Calculations on a complex of Zr incorporated on the La sublattice and H at an interstitial site in hexagonal lanthanum(III) oxide (charge +1, spin 1/2, about C1 symmetry, nucleus: La with 7 O at 2.35 to 2.73 Å, 3.44 Å from the atom with the most spin) with HSE06 hybrid DFT (remark: hardly checked against measurements for such a metal; this charge is never the stable one; the isotropic part lacks core polarization) yield a lanthanum-139 principal hyperfine constant closest to zero of 45.8 MHz, an intermediate-magnitude principal value of the HFC tensor A(¹³⁹La) of 46.5 MHz and a ¹³⁹La A-tensor principal component (largest in magnitude) of 60.9 MHz.